Formula & Space group & Method & Result \\
\hline
rhombohedral Ga$_2$In$_2$Zn & R$\bar{3}$m, rhombohedral & r2SCAN meta-GGA & first-neighbor distance r(Zn–Ga) 2.70 angstrom; first-neighbor distance r(In–Ga) 3.09 angstrom \\
La4Sn2C & I4/mmm & r2SCAN meta-GGA & first-neighbor distance r(La–C) 2.56 angstrom; first-neighbor distance r(La–Sn) 3.34 angstrom \\
hexagonal I$_3$Mo & P6$_3$/mcm, hexagonal & r2SCAN+U+rVV10 & first-neighbor distance r(Mo–I) 2.83 angstrom \\
Rb2TaNiS4 & Fddd & r2SCAN+rVV10 & first-neighbor distance r(Ta–S) 2.28 angstrom; first-neighbor distance r(Ni–S) 2.29 angstrom; first-neighbor distance r(Rb–S) 3.46 angstrom \\
monoclinic Co$_2$O$_{10}$P$_3$ & C2/c, monoclinic & r2SCAN+U & first-neighbor distance r(P–O) 1.50 angstrom; first-neighbor distance r(Co–O) 1.90 angstrom \\
tetragonal Mg$_2$PdRh & P4/mmm, tetragonal & r2SCAN meta-GGA & first-neighbor distance r(Mg–Rh) 2.67 angstrom; first-neighbor distance r(Mg–Pd) 2.73 angstrom \\
hexagonal P$_4$Pd$_6$Y & P$\bar{6}$m2, hexagonal & r2SCAN meta-GGA & first-neighbor distance r(Pd–P) 2.35 angstrom; first-neighbor distance r(Y–P) 2.98 angstrom \\
Rb2KEuI6 & C2/m & r2SCAN+rVV10 & first-neighbor distance r(Eu–I) 3.09 angstrom; first-neighbor distance r(K–I) 3.40 angstrom; first-neighbor distance r(Rb–I) 3.65 angstrom \\
orthorhombic AgPdSbSe$_3$ & P2$_1$2$_1$2$_1$, orthorhombic & r2SCAN+rVV10 & first-neighbor distance r(Pd–Se) 2.43 angstrom; first-neighbor distance r(Ag–Se) 2.57 angstrom; first-neighbor distance r(Sb–Se) 2.63 angstrom \\
trigonal Li$_2$P$_4$Sr$_3$Zn$_2$ & P$\bar{3}$m1, trigonal & r2SCAN meta-GGA & first-neighbor distance r(Li–P) 2.44 angstrom; first-neighbor distance r(Zn–P) 2.48 angstrom; first-neighbor distance r(Sr–P) 3.10 angstrom \\
monoclinic Ge$_2$K$_2$O$_6$Th & C2/m, monoclinic & r2SCAN meta-GGA & first-neighbor distance r(Ge–O) 1.76 angstrom; first-neighbor distance r(Th–O) 2.30 angstrom; first-neighbor distance r(K–O) 2.81 angstrom \\
La4PTeS2 & P2/m & r2SCAN+rVV10 & first-neighbor distance r(La–S) 2.89 angstrom; first-neighbor distance r(La–P) 3.00 angstrom; first-neighbor distance r(La–Te) 3.17 angstrom \\